Relaxed structures from a DFT study of interstitial O near the interface of amorphous HfO2 on amorphous Al2O3

They can include metastable forms and reference structures, such as a clean host or a free molecule. Learned potentials proposed many of the starting structures, and made any amorphous part.

A periodic cell (Al52Hf40O159, charge -1, net moment 1 μB), relaxed in HSE06:
251
Lattice="11 0 0 0 11 0 0 0 23.3476" pbc="T T T"
Al 0.92 1.087 0.035
Al 7.535 5.445 0.144
O 0.754 4.74 0.152
O 5.528 8.487 0.182
Hf 4.846 2.301 0.371
Hf 10.512 6.595 0.435
O 9.746 2.969 0.613
O 3.935 5.853 0.641
O 2.207 10.913 0.595
Hf 8.17 1.752 0.813
O 6.616 6.874 0.997
Hf 7.429 8.919 1.105
Hf 4.307 10.167 1.062
O 3.139 8.425 1.245
O 9.166 7.827 1.291
O 8.343 10.832 1.402
O 0.665 8.061 1.453
O 0.984 1.926 1.612
O 4.103 1.185 1.798
O 7.436 4.848 1.794
O 5.033 3.678 1.907
O 10.099 5.501 2.141
Hf 0.067 3.731 2.229
O 5.984 9.945 2.221
Hf 5.166 5.648 2.263
O 6.875 1.727 2.493
Hf 2.29 0.811 2.856
O 3.396 10.156 3.029
O 1.649 4.461 3.058
Hf 10.35 8.563 3.064
O 8.196 9.098 3.222
O 0.709 10.19 3.204
O 3.613 6.652 3.254
Hf 2.487 8.361 3.287
Hf 8.427 5.254 3.503
Hf 7.245 10.939 3.524
O 9.537 3.43 3.594
Hf 5.386 2.699 3.689
O 6.53 6.453 3.657
O 0.842 7.379 3.944
O 9.304 7.045 4.134
O 3.633 1.912 4.155
O 4.593 4.579 4.216
O 9.02 0.602 4.351
O 7.054 3.897 4.438
O 1.291 1.341 4.517
Hf 2.601 5.321 4.578
Hf 7.457 7.949 4.829
O 6.521 1.472 5.041
Hf 8.47 2.462 5.109
O 10.424 9.146 5.077
O 6.503 9.813 5.099
Hf 10.884 0.096 5.246
O 3.131 8.508 5.178
O 2.074 3.657 5.604
Hf 5.748 5.569 5.691
O 7.791 5.97 5.706
Hf 10.617 7.239 5.934
O 5.734 7.571 5.918
O 10.115 5.048 5.981
O 4.2 0.293 6.11
Hf 2.672 1.711 6.071
O 10.291 2.026 6.135
O 1.373 6.092 6.058
Hf 4.643 9.306 6.114
O 8.496 8.373 6.443
O 3.84 5.827 6.459
O 1.442 0.013 6.666
O 4.536 2.924 6.868
O 8.157 3.194 6.938
Hf 0.7 4.194 6.979
Hf 5.688 1.259 7.193
O 0.978 8.265 7.246
O 9.914 10.637 7.343
O 7.759 0.86 7.375
Hf 8.539 5.127 7.45
Hf 7.937 9.857 7.524
O 6.372 5.091 7.574
Hf 2.578 7.008 7.628
O 1.655 2.443 7.781
O 9.829 6.798 7.835
O 5.882 10.17 7.783
O 3.755 8.711 7.904
Hf 9.483 1.783 8.029
Hf 0.672 9.994 8.256
O 10.154 3.812 8.37
O 1.588 5.353 8.371
Hf 4.972 4.086 8.607
O 3.928 0.873 8.663
O 6.051 2.377 8.909
O 0.049 0.848 9.315
O 4.187 5.927 9.309
O 8.414 9.241 9.314
Hf 4.329 9.994 9.443
O 8.44 5.493 9.499
Hf 2.24 1.704 9.601
O 3.263 3.534 9.628
O 2.158 10.389 9.677
Hf 9.502 7.338 9.783
O 0.032 8.73 9.831
O 8.927 2.191 9.943
O 2.246 7.32 9.881
O 5.825 8.501 10.032
Hf 2.256 5.25 10.254
O 0.872 3.788 10.527
Hf 9.636 4.065 10.471
O 5.893 10.975 10.471
Hf 5.598 1.925 10.844
O 5.672 4.016 10.759
Hf 4.582 7.172 10.858
O 10.582 6.056 10.959
Hf 7.316 9.607 11.034
O 3.718 1.523 11.236
O 3.641 8.98 11.201
Hf 10.241 0.866 11.252
Hf 1.536 8.899 11.272
O 8.441 7.867 11.444
O 1.308 1.457 11.567
O 8.312 0.28 11.723
O 8.305 4.451 12.002
Al 6.58 4.777 12.015
O 3.244 5.976 11.973
O 6.193 6.515 11.986
O 10.205 2.727 12.058
O 0.023 10.124 12.063
Al 0.906 3.193 12.207
O 6.515 2.079 12.638
Al 2.758 1.216 12.723
Al 10.781 6.279 12.72
O 1.14 7.462 12.772
Al 7.55 7.331 12.933
O 6.92 9.088 12.969
O 0.671 4.784 13.082
O 2.145 10.493 13.229
Al 8.166 1.332 13.277
O 2.256 2.91 13.348
O 9.114 6.334 13.531
O 4.281 0.638 13.612
O 9.876 0.761 13.625
Al 2.759 6.623 13.588
O 6.636 4.619 13.803
Al 0.361 10.683 13.845
Al 8.419 4.547 13.939
O 3.55 8.21 13.954
Al 5.674 1.53 14.123
O 8.67 2.812 14.244
Al 3.602 10.032 14.255
O 4.41 5.878 14.42
O 7.064 0.46 14.46
Al 6.863 9.697 14.637
Al 1.546 4.101 14.671
O 6.786 7.306 14.704
O 0.873 1.203 14.891
Al 10.242 2.12 14.897
O 1.985 5.857 15.039
Al 4.911 7.543 14.964
Al 5.43 4.624 15.074
O 5.201 9.476 15.241
O 10.81 9.651 15.182
O 5.3 2.805 15.281
O 10.853 3.821 15.335
O 8.236 9.174 15.624
O 8.468 5.184 15.788
O 3.099 10.83 15.774
Al 8.215 7.298 15.865
Al 2.203 1.371 16.028
O 2.424 3.206 15.961
O 9.977 7.101 16.189
O 9.632 1.202 16.282
Al 10.268 5.194 16.43
Al 9.343 10.409 16.35
Al 0.06 8.469 16.462
O 4.272 7.346 16.619
O 5.884 4.933 16.802
Al 2.344 6.311 16.771
Al 5.568 2.354 17.031
Al 4.333 10.32 17.027
O 1.637 7.983 17.096
O 5.392 0.677 17.22
O 7.3 2.84 17.304
Al 7.615 4.657 17.3
O 0.747 5.612 17.308
O 7.365 7.122 17.45
Al 8.528 1.625 17.557
O 10.429 9.739 17.633
O 8.054 10.943 17.611
O 2.434 1.588 17.736
Al 2.606 3.404 17.778
Al 5.597 7.558 17.752
O 3.179 5.201 17.875
O 9.667 4.406 17.971
O 5.516 9.291 18.026
O 4.452 3.149 18.091
O 2.919 10.171 18.226
Al 4.854 4.859 18.407
Al 2.042 8.752 18.624
Al 6.891 10.222 18.696
O 1.171 3.614 18.891
Al 0.237 5.138 18.97
O 9.229 1.999 19.108
O 7.623 5.043 19.067
O 5.356 6.467 19.07
Al 8.009 6.919 19.213
Al 2.655 0.705 19.264
Al 10.708 10.443 19.267
O 7.77 8.825 19.426
O 9.736 6.741 19.462
O 0.836 0.734 19.632
Al 8.917 3.801 19.566
O 0.652 9.014 19.734
O 3.094 8.018 19.787
O 6.796 0.517 20.011
O 1.119 6.356 20.007
O 2.676 2.233 20.317
Al 0.886 2.479 20.258
O 5.122 4.352 20.285
Al 10.911 7.552 20.429
O 3.834 10.93 20.401
Al 8.36 1.244 20.527
O 9.456 10.694 20.458
O 10.405 4.01 20.632
O 7.882 2.998 20.792
Al 5.729 6.017 20.837
Al 2.69 6.575 20.842
Al 4.032 9.162 20.753
O 7.237 6.956 20.901
O 5.707 9.509 21.015
Al 3.696 3.377 21.104
Al 7.206 8.679 21.094
Al 5.376 0.385 21.189
O 2.749 4.871 21.278
O 5.095 2.22 21.476
Al 6.402 3.451 21.5
O 4.418 6.97 21.519
O 0.523 2.277 22.084
O 10.8 7.97 22.153
Al 9.411 10.425 22.214
O 8.553 0.97 22.323
O 6.362 5.035 22.273
O 3.309 9.181 22.351
Al 10.465 3.796 22.476
O 8.13 9.231 22.487
O 2.128 6.945 22.607
O 9.197 5.355 22.833
O 5.286 0.323 23.013
O 3.328 3.333 22.992
O 10.989 10.586 22.957
Al 2.559 5.026 23.069
O 6.775 2.782 23.242
Al 3.949 7.503 23.178
Hf 1.463 9.024 23.223

A periodic cell (Al52Hf40O158), relaxed in r2SCAN:
250
Lattice="11 0 0 0 11 0 0 0 23.3476" pbc="T T T"
O 0.735 4.732 0.067
Al 7.457 5.267 0.231
O 5.388 8.731 0.152
Hf 1.324 9.045 0.221
Hf 10.352 6.48 0.311
O 2.413 10.928 0.264
Hf 4.913 2.325 0.365
O 9.837 2.857 0.662
O 3.736 5.922 0.653
Hf 8.201 1.717 0.878
O 6.609 6.726 0.961
Hf 7.3 8.77 1.128
O 9.155 7.796 1.238
O 3.166 8.544 1.207
Hf 4.378 10.232 1.169
O 0.765 7.423 1.332
O 8.247 10.788 1.459
O 1.112 1.896 1.566
O 7.54 4.585 1.846
O 4.292 1.278 1.922
O 5.045 3.753 1.858
O 10.07 5.428 2.142
Hf 0.039 3.683 2.244
Hf 5.157 5.722 2.238
O 0.856 9.631 2.326
O 5.949 9.821 2.396
O 6.94 1.727 2.563
Hf 2.45 1.027 2.894
Hf 10.412 8.275 2.914
O 1.706 4.386 2.978
O 3.321 10.274 3.056
O 3.647 6.712 3.247
O 8.224 9.014 3.209
Hf 2.491 8.4 3.275
Hf 8.426 5.176 3.5
Hf 7.312 10.897 3.528
O 9.57 3.358 3.649
O 6.567 6.422 3.632
Hf 5.409 2.739 3.663
O 0.96 7.202 3.933
O 3.607 2.058 4.215
O 4.573 4.611 4.197
O 9.346 6.968 4.158
O 9.023 0.574 4.451
O 1.28 1.085 4.496
O 7.044 3.898 4.498
Hf 2.522 5.367 4.519
Hf 7.494 7.927 4.821
O 10.699 9.223 4.795
O 6.473 1.491 5.065
Hf 8.435 2.45 5.165
O 3.106 8.605 5.165
O 6.674 9.841 5.268
Hf 10.818 0.106 5.453
O 1.968 3.651 5.551
Hf 5.704 5.594 5.686
O 7.743 6.034 5.776
Hf 10.608 7.259 5.924
O 5.718 7.614 5.868
O 10.063 5.06 5.981
O 4.184 0.318 6.067
Hf 2.66 1.75 6.143
O 1.343 6.086 6.101
Hf 4.624 9.331 6.143
O 10.293 2.089 6.202
O 8.729 8.461 6.293
O 3.798 5.869 6.433
O 1.446 0.078 6.806
O 4.446 2.929 6.892
O 8.1 3.206 6.978
Hf 0.648 4.216 6.981
Hf 5.669 1.279 7.168
O 0.951 8.296 7.246
O 7.761 0.863 7.347
O 9.909 10.63 7.346
Hf 7.888 9.861 7.388
Hf 8.488 5.147 7.469
O 6.306 5.093 7.576
Hf 2.551 7.004 7.649
O 1.633 2.513 7.808
O 9.801 6.808 7.824
O 5.843 10.214 7.798
O 3.719 8.737 7.907
Hf 9.438 1.819 8.084
Hf 0.661 9.986 8.329
O 10.107 3.837 8.394
O 1.531 5.38 8.407
O 3.846 0.888 8.626
Hf 4.917 4.099 8.623
O 6.01 2.382 8.897
O 8.335 9.219 9.209
O 10.996 0.871 9.331
O 4.121 5.956 9.287
O 8.389 5.525 9.513
Hf 4.288 10.028 9.457
Hf 2.202 1.733 9.608
O 3.215 3.561 9.681
O 2.126 10.406 9.735
Hf 9.47 7.364 9.764
O 2.222 7.361 9.93
O 10.993 8.746 9.872
O 8.848 2.228 9.968
O 5.779 8.516 10.015
Hf 2.187 5.275 10.29
O 5.86 0 10.456
O 0.814 3.79 10.523
Hf 9.595 4.099 10.486
O 5.647 4.043 10.745
Hf 5.588 1.947 10.846
Hf 4.532 7.196 10.851
O 10.568 6.082 10.956
Hf 7.288 9.62 10.976
O 3.709 1.515 11.231
O 3.63 9.013 11.241
Hf 10.195 0.877 11.264
Hf 1.521 8.928 11.325
O 8.409 7.898 11.419
O 1.276 1.469 11.576
O 8.269 0.294 11.711
O 8.268 4.482 12.012
Al 6.537 4.811 12.015
O 3.228 5.983 12.002
O 6.152 6.549 11.988
O 10.16 2.735 12.076
O 10.968 10.137 12.074
Al 0.865 3.203 12.203
O 6.48 2.102 12.648
Al 2.73 1.236 12.711
Al 10.754 6.308 12.724
O 1.126 7.482 12.812
Al 7.52 7.372 12.914
O 6.884 9.124 12.944
O 0.634 4.799 13.072
O 2.114 10.476 13.185
Al 8.132 1.358 13.276
O 2.241 2.938 13.327
O 9.08 6.381 13.525
O 9.828 0.766 13.639
Al 2.749 6.634 13.616
O 4.221 0.67 13.661
O 6.595 4.65 13.804
Al 0.323 10.692 13.833
Al 8.379 4.574 13.938
O 3.554 8.221 13.978
Al 5.641 1.55 14.136
Al 3.553 10.032 14.226
O 8.637 2.837 14.259
O 7.041 0.487 14.465
O 4.375 5.899 14.5
Al 1.529 4.093 14.65
Al 6.87 9.723 14.618
O 6.773 7.345 14.704
O 0.862 1.21 14.852
Al 10.213 2.133 14.894
O 1.933 5.852 15.05
Al 4.926 7.562 14.982
Al 5.424 4.642 15.108
O 10.803 9.665 15.183
O 5.293 2.829 15.297
O 10.848 3.82 15.335
O 5.207 9.536 15.267
O 8.235 9.192 15.618
O 8.438 5.217 15.767
Al 8.23 7.29 15.845
O 3.006 10.743 15.782
O 2.405 3.187 15.943
Al 2.185 1.345 16.004
O 9.995 7.097 16.165
O 9.633 1.205 16.291
Al 10.24 5.172 16.431
Al 0.06 8.472 16.445
Al 9.353 10.411 16.351
O 4.389 7.503 16.662
O 5.923 4.965 16.829
Al 2.229 6.262 16.779
Al 4.373 10.256 16.887
Al 5.556 2.321 17.028
O 5.348 0.646 17.136
O 1.646 7.976 17.062
O 7.274 2.798 17.348
Al 7.663 4.606 17.321
O 0.674 5.619 17.374
O 7.458 7.182 17.492
Al 8.552 1.625 17.587
O 10.442 9.734 17.643
O 8.072 10.93 17.649
O 2.437 1.551 17.714
Al 2.609 3.392 17.748
O 3.185 5.212 17.817
Al 5.708 7.528 17.777
O 9.546 4.299 17.872
O 4.436 3.144 18.062
O 5.535 9.305 18.248
O 3.088 10.078 18.304
Al 4.855 4.862 18.395
Al 2.05 8.674 18.616
O 1.167 3.628 18.848
Al 7.056 10.184 18.832
O 9.289 1.956 19.139
O 7.654 5.039 19.11
Al 0.294 5.19 19.079
O 5.412 6.449 19.085
Al 2.675 0.784 19.279
Al 8.099 6.878 19.279
Al 10.738 10.434 19.291
O 9.853 6.648 19.494
O 7.858 8.775 19.545
O 0.875 0.73 19.625
Al 8.945 3.777 19.554
O 3.282 8.002 19.641
O 0.702 9.006 19.726
Al 4.329 9.425 19.708
O 1.264 6.422 20.035
O 6.853 0.494 20.09
Al 0.859 2.497 20.226
O 5.098 4.332 20.245
O 2.664 2.32 20.308
O 3.9 0.041 20.351
Al 10.997 7.557 20.473
O 9.508 10.665 20.515
Al 8.428 1.222 20.587
O 10.456 4.027 20.586
O 7.944 2.974 20.807
Al 5.782 5.954 20.852
Al 2.858 6.752 20.886
O 5.628 9.472 20.924
O 7.294 6.889 20.953
Al 3.693 3.442 21.12
Al 7.119 8.606 21.174
Al 5.396 0.353 21.265
O 2.782 5.008 21.439
O 5.095 2.223 21.491
Al 6.437 3.389 21.481
O 4.546 6.903 21.596
O 0.494 2.24 22.035
O 10.73 7.888 22.181
O 6.308 4.93 22.29
O 2.419 7.86 22.288
Al 9.384 10.37 22.281
O 8.568 0.939 22.374
Al 10.431 3.722 22.47
O 8.049 9.212 22.541
O 9.102 5.1 22.808
O 3.287 3.219 23.003
O 5.335 0.356 23.071
O 10.951 10.584 23.057
O 6.836 2.746 23.245
Al 2.555 4.83 23.193
Al 4.04 7.541 23.177
Al 1.007 1.059 23.317

A periodic cell (Al104Hf80O317, charge +2), relaxed in HSE06:
501
Lattice="11 11 0 -11 11 0 0 0 23.3476" pbc="T T T"
Al -3.192 5.729 0.003
Al -3.183 16.718 0.032
O 0.777 4.477 0.137
Al 3.309 18.156 0.088
O 0.772 15.526 0.15
Hf 0.079 6.528 0.261
Hf 1.202 9.491 0.325
Hf 0.053 17.551 0.272
Hf -6.305 13.296 0.449
Hf 4.682 13.294 0.446
Hf 1.182 20.495 0.359
O -1.34 3.07 0.55
O 3.783 5.399 0.471
O -8.593 11.146 0.525
O 2.418 11.166 0.506
O -1.319 14.077 0.504
O 3.782 16.447 0.526
O -3.81 7.283 0.565
O 7.166 7.243 0.651
Hf -2.842 12.864 0.81
Hf 8.139 12.86 0.833
Hf 4.524 9.971 0.937
Hf -6.474 10.009 1.049
O 1.766 7.576 1.116
O -0.922 8.223 1.143
Hf 8.063 8.943 1.071
Hf -2.904 8.956 1.079
O 1.761 18.611 1.181
O -0.938 19.241 1.15
O 4.435 7.788 1.29
O -6.567 7.814 1.386
O -2.411 10.998 1.449
O 8.591 10.994 1.434
O 0.998 1.941 1.636
O -3.545 4.985 1.591
O -3.533 15.942 1.606
O 1.006 12.941 1.677
O -4.669 9.796 1.834
O 6.318 9.823 1.78
Hf -5.67 5.794 1.912
Hf 5.345 5.798 1.85
O -0.81 5.612 1.99
O -6.632 12.113 1.982
O 4.388 12.142 2.003
O -5.959 14.723 1.959
O 5.048 14.743 1.973
O -0.823 16.629 2.006
Hf 0.084 3.752 2.171
Hf 0.075 14.768 2.162
O 0.9 9.844 2.328
O 0.851 20.888 2.343
O 3.438 9.911 2.597
O -3.975 12.744 2.595
O 7.03 12.748 2.608
O -7.596 9.928 2.69
Hf -8.675 11.727 2.743
Hf 2.353 11.706 2.743
Hf 2.893 7.982 3.036
O 1.637 4.401 3.07
O 1.623 15.424 3.074
Hf 2.878 18.988 3.115
Hf -0.344 8.362 3.153
O -2.54 9.04 3.159
O 8.436 9.043 3.156
Hf -0.373 19.383 3.161
Hf -2.568 5.255 3.333
O 3.882 6.253 3.283
Hf -2.577 16.255 3.346
O 3.876 17.257 3.347
Hf -3.606 10.892 3.377
Hf 7.378 10.882 3.373
O -1.459 3.478 3.536
O -4.404 6.457 3.497
O -1.459 14.478 3.535
O -4.414 17.446 3.492
O 1.17 7.2 3.663
Hf -5.705 13.629 3.686
Hf 5.281 13.61 3.678
O 1.135 18.232 3.709
O -7.518 12.823 4.122
O 3.476 12.811 4.139
O -1.584 6.955 4.166
O -1.594 17.966 4.176
O -3.907 3.959 4.333
O -3.911 14.949 4.344
O 1.26 11.84 4.431
O -9.752 11.88 4.435
O -2.027 11.572 4.474
O 8.959 11.568 4.471
Hf 2.611 5.155 4.618
O -6.482 15.234 4.61
O 4.521 15.214 4.625
Hf 2.613 16.118 4.64
Hf -3.537 7.927 4.731
Hf 7.454 7.92 4.73
O -4.626 9.745 4.731
O 6.348 9.736 4.707
O 3.235 8.519 4.911
O -7.784 8.497 4.991
O -0.239 9.164 4.976
O -0.256 20.176 4.99
O -4.534 12.547 5.149
O 6.453 12.546 5.148
Hf -2.605 13.508 5.071
Hf 8.379 13.507 5.059
Hf -0.233 11.114 5.482
Hf 10.759 11.123 5.485
O 1.91 3.513 5.575
O 1.892 14.49 5.586
Hf -5.283 5.548 5.655
O -3.254 6.04 5.749
Hf -5.286 16.548 5.657
O -3.254 17.029 5.743
O -5.236 7.58 5.861
O 5.765 7.577 5.867
O 1.307 6.058 6.029
Hf -6.352 9.277 6.031
Hf 4.635 9.266 6.01
O 1.328 17.041 6.046
O -0.955 5.084 6.133
Hf -0.502 7.178 6.086
O 4.177 11.249 6.085
O -6.816 11.259 6.069
Hf -8.37 12.622 6.08
Hf 2.628 12.613 6.1
O -0.941 16.085 6.143
Hf -0.473 18.174 6.08
O -0.728 2.084 6.189
O -2.42 8.597 6.22
O 8.56 8.599 6.218
O -0.722 13.076 6.195
O 3.801 5.876 6.45
O 3.813 16.852 6.472
O -9.591 11.018 6.813
O 1.407 11.021 6.821
O -2.908 3.164 6.916
O -2.894 14.175 6.926
Hf 0.626 4.114 7.006
O -6.651 13.812 6.997
O 4.343 13.797 7.01
Hf 0.637 15.121 7.037
Hf -5.356 12.232 7.197
Hf 5.642 12.222 7.202
O 0.886 8.21 7.303
O 0.912 19.202 7.307
O -1.107 10.627 7.408
O 9.895 10.623 7.4
O -4.726 4.999 7.526
Hf -2.581 5.102 7.489
O -3.279 11.82 7.522
O 7.719 11.81 7.519
O -4.727 16.009 7.534
Hf -2.573 16.112 7.493
Hf 2.514 6.959 7.637
Hf -3.077 9.833 7.576
Hf 7.924 9.823 7.586
Hf 2.548 17.957 7.646
O -5.117 10.105 7.676
O 5.88 10.094 7.678
O 1.601 2.412 7.82
O -7.289 8.685 7.844
O 3.691 8.681 7.821
O 1.606 13.416 7.844
O -1.429 6.917 7.861
O -1.414 17.929 7.854
Hf -1.59 1.799 8.088
Hf -1.581 12.801 8.099
Hf 0.64 20.937 8.348
O -0.945 3.807 8.419
O 1.534 5.294 8.369
Hf 0.632 9.945 8.352
O -0.929 14.805 8.433
O 1.517 16.332 8.404
O -7.119 11.77 8.637
Hf -6.13 15.027 8.625
Hf 4.881 15.02 8.633
O 3.879 11.764 8.667
O 5.995 13.346 8.94
O -5.008 13.363 8.934
O 4.125 5.892 9.324
O 4.138 16.886 9.327
O -0.017 0.804 9.357
O -2.635 9.235 9.369
O 8.399 9.239 9.377
Hf -6.706 9.919 9.42
Hf 4.295 9.897 9.404
O -0.007 11.811 9.374
O -2.637 5.475 9.543
O -2.612 16.483 9.546
Hf -8.761 12.639 9.577
Hf 2.236 12.644 9.611
O 3.177 3.503 9.692
O -8.872 10.334 9.726
O 2.123 10.328 9.731
O 3.182 14.508 9.687
Hf -1.606 7.341 9.858
O 2.141 7.291 9.859
O -0.047 8.707 9.902
Hf -1.57 18.332 9.865
O 2.23 18.306 9.916
O -0.004 19.687 9.911
O -2.126 2.187 10.006
O 5.815 8.444 10.014
O -5.206 8.46 10.034
O -2.124 13.188 10.014
Hf 2.187 5.247 10.27
Hf 2.206 16.238 10.291
O 5.853 10.927 10.43
O -5.126 10.951 10.406
O 0.746 3.844 10.546
Hf -1.427 4.068 10.522
Hf -1.411 15.064 10.54
O 0.777 14.84 10.587
O -5.381 14.986 10.814
O 5.625 14.969 10.809
Hf -6.45 7.134 10.876
Hf 4.598 7.106 10.873
Hf -5.375 12.897 10.881
Hf 5.617 12.879 10.887
O -0.525 6.079 11.014
O -0.491 17.068 11.034
Hf -3.748 9.618 11.08
Hf 7.261 9.604 11.07
O -7.367 8.95 11.226
O 3.626 8.896 11.182
O -7.257 12.46 11.213
O 3.729 12.501 11.243
Hf -0.796 0.847 11.275
Hf 1.509 8.875 11.284
Hf -0.786 11.856 11.303
Hf 1.529 19.88 11.322
O 1.298 1.466 11.537
O -2.639 7.879 11.508
O -2.62 18.871 11.497
O 1.3 12.478 11.578
O -2.731 11.272 11.785
O 8.267 11.269 11.768
O 3.197 6.001 11.989
O -4.861 6.482 12.045
O 3.208 16.98 12.023
O -0.826 2.685 12.132
O -2.749 4.448 12.076
Al -4.488 4.74 12.073
O 6.165 6.477 12.051
O 0.022 10.131 12.103
O -0.822 13.707 12.131
O -2.743 15.438 12.079
Al -4.474 15.727 12.088
O 0.013 21.137 12.1
Al 0.87 3.183 12.18
Al 0.878 14.199 12.24
Al -8.251 12.231 12.68
Al 2.755 12.237 12.727
O -4.503 13.083 12.708
O 6.502 13.071 12.709
Al -0.287 6.315 12.754
O 1.095 7.479 12.8
Al -0.255 17.287 12.784
O 1.115 18.468 12.837
Al -3.532 7.336 12.978
O -4.189 9.095 13.01
O 6.849 9.086 13.002
Al -3.492 18.324 12.977
O 0.617 4.812 13.054
O 0.644 15.794 13.134
O -8.844 10.485 13.23
O 2.156 10.507 13.242
O 2.271 2.97 13.264
Al -2.851 12.33 13.34
Al 8.135 12.308 13.334
O 2.249 13.93 13.368
O -1.947 6.368 13.6
Al 2.706 6.701 13.571
O 4.284 11.673 13.633
O -1.932 17.351 13.586
Al 2.721 17.647 13.629
O -6.756 11.702 13.66
O -1.15 11.732 13.696
O 9.808 11.694 13.727
O -4.433 4.561 13.872
Al -10.637 10.681 13.853
Al 0.371 10.676 13.87
O -4.424 15.575 13.885
Al -2.64 4.528 13.968
O -7.455 8.224 14.033
O 3.558 8.237 13.972
Al -2.628 15.54 13.996
Al 5.664 12.545 14.201
Al -5.344 12.558 14.201
O -2.363 2.797 14.307
Al -7.413 10.066 14.289
Al 3.61 10.061 14.253
O -2.346 13.808 14.315
Al 1.513 4.216 14.543
O 4.365 5.875 14.484
O -3.965 11.467 14.532
O 7.035 11.456 14.543
O 4.376 16.857 14.509
O 0.91 1.279 14.749
Al -4.162 9.702 14.677
Al 6.85 9.686 14.67
Al 1.532 15.124 14.688
O -4.256 7.32 14.753
O 6.76 7.328 14.75
Al -0.756 2.124 14.865
O 0.89 12.209 14.9
Al -0.749 13.124 14.918
O 1.917 5.965 15.02
Al -6.111 7.52 15.026
Al 4.898 7.538 14.981
Al -5.649 15.594 15.135
Al 5.373 15.582 15.148
O 1.958 16.884 15.09
O -0.144 9.625 15.209
O -0.119 20.675 15.238
O -0.148 3.828 15.301
O -5.826 9.541 15.338
O 5.187 9.493 15.299
O -5.772 13.777 15.426
O -0.142 14.818 15.376
O 5.292 13.748 15.469
O -2.744 9.167 15.607
O 8.248 9.197 15.641
O 2.473 3.411 15.793
O -2.559 5.189 15.792
O 3.151 10.877 15.778
O -7.88 10.954 15.809
Al -8.702 12.568 15.778
O -2.554 16.216 15.812
Al -2.763 7.289 15.851
Al -2.771 18.304 15.881
Al 2.226 12.384 16.022
O 2.443 14.226 15.978
O -0.994 18.089 16.199
O -1.241 1.248 16.346
O -0.983 7.035 16.253
Al -1.65 10.422 16.336
Al 9.372 10.438 16.33
O -1.307 12.213 16.329
Al -0.727 5.165 16.402
Al -0.718 16.207 16.449
Al 0.068 8.446 16.498
Al 0.085 19.453 16.507
O 4.232 7.314 16.648
Al 2.476 6.354 16.719
O -6.7 7.351 16.694
Al 2.333 17.309 16.826
O -5.163 15.884 16.878
O 5.867 15.883 16.881
Al 4.35 10.309 17.01
Al -6.615 10.373 17.01
O 1.6 7.87 17.189
Al -5.443 13.422 17.204
Al 5.59 13.351 17.236
O 1.667 18.989 17.207
Al -3.374 4.705 17.312
O 0.858 5.296 17.292
Al -3.374 15.715 17.333
O -5.627 11.74 17.406
O -3.698 13.89 17.356
O 0.774 16.556 17.355
O -3.627 7.177 17.457
O 5.443 11.649 17.49
O -8.789 12.878 17.488
O 7.338 13.865 17.489
O -3.66 18.153 17.461
Al 2.049 3.741 17.553
O -0.643 9.684 17.626
O -2.96 11.006 17.582
Al -2.443 12.684 17.553
Al 8.662 12.707 17.604
O -0.671 20.652 17.628
O 8.109 11.056 17.667
O 2.56 12.564 17.728
Al -5.378 7.639 17.806
Al 5.584 7.572 17.785
Al 2.586 14.401 17.766
O 3.205 5.157 17.865
O 3.225 16.179 17.901
O -1.398 4.418 17.954
O 5.49 9.283 17.977
O -1.339 15.449 17.975
O -5.503 9.355 18.067
O 2.937 10.071 18.176
O -8.084 10.241 18.272
O 4.456 14.16 18.412
Al 4.898 4.924 18.456
O -6.469 14.124 18.503
Al 4.922 15.984 18.458
Al 6.769 10.363 18.585
Al 2.105 8.661 18.692
Al -4.125 10.309 18.659
Al -8.809 11.745 18.733
Al 2.122 19.751 18.747
O 1.217 14.549 18.933
O 1.046 3.54 19.036
Al 0.081 5.128 19.04
O -3.402 5.188 19.048
Al 0.226 16.047 19.015
O 5.273 6.542 19.144
O -1.817 13.103 19.12
O -3.348 16.176 19.067
O -1.67 2.106 19.23
O -5.68 6.602 19.163
Al -2.943 7.022 19.217
Al -0.301 10.389 19.223
Al 2.688 11.518 19.23
Al -2.99 18.058 19.245
Al -0.452 21.324 19.23
O 0.568 0.773 19.345
O -3.264 8.91 19.436
O 7.596 8.962 19.427
O -1.206 6.777 19.48
O 0.867 11.649 19.506
O -1.288 18.047 19.541
Al -2.287 3.904 19.583
Al -2.14 14.902 19.583
O 0.662 8.985 19.677
O 0.688 20.089 19.734
O 1.14 6.238 19.94
O 3.051 7.913 19.934
O 1.136 17.318 19.947
Al 0.119 2.42 20.036
O -7.921 8.008 19.995
O 6.665 11.444 20.088
O -4.21 11.464 20.085
O -8.052 12.643 20.094
Al 1.005 13.315 20.185
O 2.754 12.997 20.275
Al -6.928 14.172 20.304
O -5.594 15.446 20.318
O 5.334 15.465 20.268
O -1.509 10.834 20.399
O 9.398 10.803 20.438
Al 3.961 14.232 20.392
Al 0.044 7.542 20.466
O 3.764 10.644 20.513
Al -2.662 12.339 20.516
Al 8.201 12.261 20.548
O -0.679 15.268 20.544
Al 0.023 18.607 20.486
O -0.81 4.125 20.568
Al 2.735 6.264 20.738
O 7.704 13.998 20.713
O -7.097 10.744 20.804
Al 2.699 17.334 20.789
Al -5.214 6.109 20.946
O -3.693 7.037 20.922
O -3.115 14.086 20.861
O -3.762 18.076 20.932
O 2.999 4.442 21.032
Al 5.763 6.112 20.969
Al -3.673 8.763 21.145
Al 7.233 8.812 21.14
Al 3.972 8.887 21.127
O -8.134 11.644 21.091
O 2.973 15.558 21.116
Al -6.93 8.766 21.263
Al 5.247 11.322 21.253
O -5.282 9.421 21.403
Al -5.468 11.361 21.368
O -5.9 13.229 21.425
O 5.037 13.268 21.43
O 5.637 9.402 21.546
Al -4.578 14.535 21.647
Al 6.354 14.5 21.639
O 4.329 6.947 21.681
O -6.618 6.973 21.721
O 0.391 2.367 21.842
O 0.485 13.415 21.899
Al -1.456 10.679 22.146
O 0.082 8.044 22.164
Al 9.505 10.677 22.196
O 0.11 19.102 22.199
O -4.51 5.123 22.335
O -2.54 12.046 22.301
O 8.466 12.086 22.308
Al -0.623 3.855 22.426
O 1.965 6.287 22.377
O -2.596 9.348 22.413
O 8.353 9.349 22.423
Al -0.603 14.885 22.353
O -4.528 16.15 22.395
O 1.974 17.373 22.437
O -1.534 5.511 22.713
O -1.534 16.55 22.727
Al 2.524 4.519 22.831
O -7.81 8.962 22.831
O 3.12 8.95 22.759
O -10.928 10.958 22.891
O 0.083 10.953 22.891
Al 2.517 15.579 22.897
O 5.166 11.415 23.028
O -5.689 11.388 23.111
Al 1.323 1.526 23.232
O -8.175 13.753 23.151
O 2.828 13.818 23.224
Al 3.321 7.119 23.33
Al 1.353 12.563 23.283
O -4.384 13.766 23.293
O 6.608 13.76 23.288
